Computed values

Compound  Space group  System  Functional  Calculated Eg [eV]
NiF3  -  slab model of the (11-20) surface, ~10 Å thick, outermost F replaced by Cl  HSE06  1.2
Ga3Cd2ZnV  C2/m, monoclinic  -  HSEsol  0.0